Simulation summary

compound  space group  case  functional  remark  result
Ni21Ta2B6  No. 225  dilute O replacing B (O(B))  r²SCAN  -  solution enthalpy at the solid solubility limit 3.94 eV; misfit volume ΔV 2.2 Å³ per solute atom
scheelite yttrium niobate  -  Cl replacing O (Cl(O))  HSE06  -  E(+/0) - E_VBM 3.97 eV; E_CBM - E(+/0) 1.49 eV; E(0/-) - E_VBM 4.29 eV; E_CBM - E(0/-) 1.16 eV
Ta3FeS6(10-10) slab  No. 182  outermost layer a half layer of Ta2S4, subsurface FeTa2S4  r²SCAN  -  specific surface energy 1.43 J/m^2
NbTaLi2O6  No. 146  Ta on the Nb site (Ta(Nb))  DD-RSH-CAM  further charges may be stable  E(4+/0) - E_VBM 1.72 eV; E_CBM - E(4+/0) 4.59 eV
zincblende indium phosphide  No. 216  vacancy-Cd pair (V(P)–Cd(In))  HSE06  shallow levels aren't counted  maximum stable charge 2 e; most negative thermodynamically stable charge state 0 e
ErPrH2Cl4  No. 187  -  r2SCAN+rVV10  -  first-neighbor distance r(Er–H) 2.20 Å; first-neighbor distance r(Pr–H) 2.20 Å; first-neighbor distance r(Er–Cl) 2.78 Å; first-neighbor distance r(Pr–Cl) 2.87 Å
ZrCuSiAs-type ZnLaAsO  -  La monovacancy (V(La))  r2SCAN with HSE06 band edges  -  E(0/-) - E_VBM 0.01 eV; E_CBM - E(0/-) 1.29 eV; E(-/2-) - E_VBM 0.06 eV; E_CBM - E(-/2-) 1.25 eV; E(2-/3-) - E_VBM 0.14 eV; E_CBM - E(2-/3-) 1.17 eV
Pt0.857Ir0.143S2  No. 164  random alloy  r2SCAN+rVV10  -  mixing energy -1.8 meV/atom; ΔH_mix/[x(1 − x)] -0.044 eV per shared site; net spin magnetization 0.00 Bohr magnetons per atom; volumetric mass density 8.03 g cm⁻³; volume in excess of the Vegard's law prediction -3.4 %
SrCuO4(001) slab  No. 2  outermost layer O, subsurface O and SrO  r²SCAN  -  outward relaxation of surface O atoms relative to the slab center 0.16 Å
Y0.2Sc1.8Si2O7  No. 12  random alloy  HSE06  The cell didn't keep the structure that is given, since the atoms of one kind of site moved 0.09 Å together, so its values are those of a distorted form  theoretical energy gap 6.39 eV
Cd4MgS5  No. 160  S on the Cd site (S(Cd)), site 3a at 0 0 0.4  r2SCAN+rVV10 with HSE06 band edges  -  PL FWHM (300 K, hole capture, initial charge -2) 0.36 eV
In6TeO12  No. 148  Sb replacing Te (Sb(Te))  DD-RSH-CAM  -  E(+/0) - E_VBM 1.17 eV; E_CBM - E(+/0) 2.77 eV; E(0/-) - E_VBM 1.68 eV; E_CBM - E(0/-) 2.26 eV